Calculated properties

hybrid DFT (HSE06) run on tetragonal rubidium tetrachloroaurate [#140] finished: computed direct gap Eg^dir = 2.92 eV
hybrid DFT (HSE06) run on tetragonal KMn₄AsS₃ [#107] finished: computed energy gap = 0.34 eV
hybrid DFT (HSE06) run on monoclinic LaThVN₄ (lanthanum thorium vanadium nitride) [#4] finished: computed direct gap Eg^dir = 2.68 eV
DFT (PBE) run on FeB-type MnB [Pnma] finished: density = 6.56 g/cc, ΔE vs. competing phases = -63 meV/atom, cohesive energy = 5.56 eV per atom, density of states at the Fermi energy = 0.50 per eV per atom; vs observed: density 6.2 g/cm³ (288 K)
r2SCAN+rVV10 run on tetragonal Bi₂NbO₅Cl [#99] finished: density = 6.86 g/cc, ΔE vs. competing phases = 160 meV/atom, cohesive energy = 4.93 eV per atom
PBEsol+U+V run on trigonal BaCoIO₆ [#149], element: Co finished: mean Hubbard parameter U from linear-response calculations = 8.70 eV, average metal–ligand intersite Hubbard V from linear response = 1.25 eV, d character of the VBM (PBEsol+U+V) = 9 %
hybrid DFT (HSE06) run on tetragonal Rb₂Ba(O₂)₂ [#122] finished: computed energy gap = 4.52 eV
DFT (r2SCAN) run on β-Ni₃Sb [#225] finished: heat of formation = -0.06 eV per atom; vs observed: Ni3Sb (δ, Pmmn): formation enthalpy -75.3 kJ/mol